First-principles data

We ran HSE06@PBE on a (100)-oriented ZrO2 surface in P42/nmc (film thickness 7.2 Å) and found that its calculated energy band gap is 5.32 eV. When bulk ZrO2 (tetragonal, P42/nmc) is measured, the band gap is 5.8 eV.